Ru(0001) slab with H adatoms in threefold fcc sites at full monolayer coverage, surface Ru atom (bonded to 2 H and 9 Ru, and to O of the adsorbate; level with the adsorbate-free surface's top heavy atom) beside intact adsorbed SO2, coverage 0.99 per nm² by PBEsol ΔSCF on r2SCAN+rVV10 geometries (remark: a bond of the surface opens) → Ru 3d5/2 core-level binding energy (CLBE, Fermi-level reference, aligned to one measured peak) 279.98 eV, Ru 3d5/2 binding energy shift relative to the substrate peak -0.02 eV